When TiO2 (rutile, P42/mnm) is measured, the mean surface energy is 2.2 J/m² (surface enthalpy). We ran PET-OMat-S (machine-learned potential) on the (110) facet of rutile (TiO₂) (slab thickness = 6.5 Å) and found that its surface energy per unit area is 0.26 J/m^2.
When the L10 FeNi(101) surface (P4/mmm, No. 123) (slab thickness = 8.2 Å) is calculated with PBE, the surface energy per unit area is 2.14 J/m^2.
When the orthorhombic Mo₂W₂NbTa(010) surface (Amm2, No. 38) (slab thickness = 6.8 Å) is calculated with SevenNet-l3i5 (machine-learned potential), the surface energy per unit area is 2.40 J/m^2.
When the FeSi-type CrSi(001) surface (slab thickness = 4.5 Å) is calculated with SevenNet-0 (machine-learned potential), the surface energy per unit area is 1.70 J/m^2.